DFT results

At the BEEF-vdW level, ScTiRuIn (P4mm) shows a calculated E_g of 0.00 eV.
At the GGA-PBEsol level, Mo2CdC (R3m, #160) shows a calculated E_g of 0.00 eV.
At the PBEsol+SOC level, TiPtS4 (I4_1md, #109) shows a calculated E_g of 0.00 eV.
At the GFN1-xTB (tight binding) level, AlB5N6 (P3m1, #156) (-1.2% isotropic strain within the (10-10) plane) shows a calculated E_g of 1.03 eV.
According to sX-LDA, In5GaAs2Sb4 (Cm, #8) (+1% (010) biaxial strain, out-of-plane dimension fixed) has a calculated E_g of 0.00 eV.
At the r2SCAN50 level, LaCmBr3Cl3 (P-6) (+3% uniaxial strain along [11-20]) shows a calculated E_g of 7.57 eV.
At the WC level, Sr5Ga5Sn (P-6m2, #187) shows a calculated E_g of 0.00 eV.
According to HSE06@PBE, Na4SrTe2F2 (P4/mmm, #123) (pressurized to 2 GPa) has a calculated E_g of 0.98 eV.
According to HSE, YPt2P2 (P4/nmm) has a calculated E_g of 0.00 eV.
At the HSE level, Ge2Te5 (C2/m, #12) (under +1.8% shear between [100] and [010]) shows a calculated E_g of 0.73 eV.
At the HSE level, SrHfO3 (P6_3/mmc, #194) shows a calculated E_g of 5.26 eV. In the lab, SrHfO3 (cubic perovskite, Pm-3m) shows a band gap of 6.1 eV.
At the DD-RSH-CAM level, C4H6S2 (P2_1/c, #14) shows a calculated E_g of 4.30 eV.
At the HSE level, MgHg5Te6 (P3m1, #156) (uniaxially strained by +1.5% along [11-20]) shows a calculated E_g of 0.20 eV.
According to rVV10, HfTaNb2S8 (C2/m) (+3% biaxial strain in the (100) plane) has a calculated E_g of 0.00 eV.
According to optB86b-vdW, L12 PtNi3 (Pm-3m) has a calculated E_g of 0.00 eV.
According to r²SCAN, Co3PtAl4 (Pmmm, #47) has a calculated E_g of 0.00 eV.
At the vdW-DF2 level, TiTe3 (P4/mmm, #123) (+2% (110) biaxial strain, out-of-plane dimension fixed) shows a calculated E_g of 0.00 eV.
According to GW (G₀W₀@PBEsol), HfSi6C7 (Imm2) has a calculated E_g of 1.48 eV.
According to r²SCAN, InP3N4 (Cm) (remark: doubtful: it relaxed to a cell whose proportions differ from the given one's by over 8%) has a calculated E_g of 0.00 eV.
According to HSE, α-MoB2 (P6/mmm, #191) (+3% isotropic strain within the (11-20) plane) has a calculated E_g of 0.00 eV. In experiments on unstrained MoB2 (hexagonal, P6/mmm), the band gap is 0 eV (metallic, no gap).
According to GGA-PBEsol, Ta3VN5 (Cm) has a calculated E_g of 0.00 eV.
According to HSE, chalcopyrite AuInS2 (in the AgInS2 lattice) has a calculated E_g of 0.28 eV.
According to HSE, Ag2Ta2Se5S (Cm, #8) (uniaxially strained by +2% along [010]) (remark: doubtful) has a calculated E_g of 0.37 eV.
At the HSE06+D3 level, C4Cl4S3 (P-1, #2) (+1.5% (001) biaxial strain, out-of-plane dimension fixed) shows a calculated E_g of 3.25 eV.